{"compound": "elementary step SiHCl3* + * → SiCl3* + H* on Mo(110)", "method": "harmonic transition-state theory on RPBE//rev-vdW-DF2", "remark": "it probably has a faster way to split; the saddle is mainly another motion than the bond's breaking", "log10 of the backward rate constant in s⁻¹ (300 °C, per site at unit coverages)": -6.3, "log10 of the reaction probability per collision from the gas (300 °C)": -8.5}